Task: estimate the r2SCAN result for rhombohedral CaAl$_2$As$_2$O$_7$ (No. 155).
Answer: formation energy -2.50 eV per atom

Q: What does r2SCAN give for SrPt2O6 (P-31m)?
A: The formation energy is -1.15 eV per atom.

Q: What does r2SCAN+U give for rhombohedral MgNiTi$_2$O$_6$ (No. 146)?
A: The formation energy is -2.87 eV per atom.

Task: estimate the r2SCAN+rVV10 result for orthorhombic Ag$_2$CdGeTe$_2$Se$_2$ (No. 42).
Answer: formation energy -0.24 eV per atom

Task: estimate the r2SCAN+U result for triclinic HgV$_2$(P$_2$O$_7$)$_2$ (No. 2).
Answer: formation energy -2.36 eV per atom

Task: estimate the r2SCAN+U result for Ag3CrF8 (C222).
Answer: formation energy -1.84 eV per atom

Q: What does r2SCAN give for double perovskite LiLa$_2$TaO$_6$?
A: The formation energy is -3.39 eV per atom.

Q: What does r2SCAN give for monoclinic TlBa$_2$(OH)$_7$ (No. 15)?
A: The formation energy is -1.55 eV per atom.

Task: estimate the r2SCAN+U result for monoclinic FeP$_2$O$_7$ (No. 11).
Answer: formation energy -2.05 eV per atom

Q: What does r2SCAN+U give for o-YMO?
A: The formation energy is -3.04 eV per atom.

Task: estimate the r2SCAN result for C14 TaCo$_2$ (No. 194).
Answer: formation energy -0.10 eV per atom

Q: What does r2SCAN+U give for Ba3Mn2RuO9 (R3m)?
A: The formation energy is -2.39 eV per atom.